Simulation summary

amorphous ternary oxide containing indium and zinc in a mole ratio of 1 to 1, O atom (bonded to 2 In and 2 Zn; to 2 In and 1 Zn without the defect; 3.44 Å from the defect) at an O vacancy with one H 4.2 Å away (charge +1; as H on metal; the missing O was bonded to 3 In and 1 Zn; the metals nearest to the vacant site are In at 2.0 Å, In at 2.3 Å, In at 2.5 Å, Zn at 2.6 Å and Zn at 2.6 Å)
functional: LAK on r2SCAN geometries
remark: such values missed their lab check; a learned potential made the glass
C_Q(¹⁷O): -2.18 MHz

ZnS(110) (B3 structure) with a partially dissociated H2S layer (1:1 with surface Zn, one-third present as SH + H), band of the bend of SH bonded to Zn (one mode per cell) at the reacting site before the step S-H* + MoO2Cl2 → S-MoO2Cl* + HCl, cell area 1.2 nm²
functional: DFT (PBEsol)
remark: not checked against measurements
infrared band strength per cell for out-of-plane polarisation: 2.1 km/mol